With r²SCAN+rVV10, we obtain for silicon-site zinc (Zn_Si) in SiS₂ (P2₁/c, no. 14) (substituted fraction x = 1/12) (remark: doubtful: it includes the strain energy of another functional's geometry) a substitution energy of 3.14 eV.
Calculations on barium-site strontium (Sr_Ba) (site 2 of 2) in Ba₃Cu₄P₄ (P-3m1, no. 164) (substituted fraction x = 1/9) with DFT-r2SCAN yield a near-Fermi-level density of states (DOS, window half-width ≈ 0.4 eV) of 0.402 states/eV per atom.
Calculations on the (110) surface of ZrNb4Mn5 (P4/mmm) (4.3 Å film) with MACE-MPA-0 (machine-learned potential) yield a γ_surf of 1.92 J/m^2.
Calculations on a neutral missing nickel atom (v_Ni) (4-fold site) in Ni₂HfGe₂ (P4/nmm, no. 129) (40 atoms per supercell) with DFT-r2SCAN yield a near-Fermi-level density of states (DOS, window half-width ≈ 0.4 eV) of 0.407 states/eV per atom.
With DFT-PBEsol, we obtain for a neutral calcium-on-copper antisite defect (Ca_Cu) in Ca₄IrCu (C2/c, no. 15) (24 atoms per supercell) a near-Fermi-level density of states (DOS, window half-width ≈ 0.4 eV) of 0.653 states/eV per atom.
Calculations on oxygen-site sulfur (S_O) (2-fold site) in PdHgRh₂O₆ (Cmmm, no. 65) (substituted fraction x = 1/18) with DFT-r2SCAN yield a lattice parameter a of 7.335 Å, a cell length b of 10.47 Å, a lattice parameter c of 3.092 Å, a ⟨d⟩ from the doped site to its 2 NNs of 2.172 Å and a change in cell volume per atom of 3.012 %.
Calculations on a neutral K vacancy in Cs5KBi2 (P-6m2) (32-atom cell, from the pure elements) with PET-OMAD-S (machine-learned potential) yield a defect formation energy of 0.84 eV.
Calculations on a (100) slab of Au₃Cu₇ (C2/m, no. 12) (film 6.6 angstroms in thickness) with DFT-r2SCAN (remark: doubtful) yield a work function φ of 4.65 eV.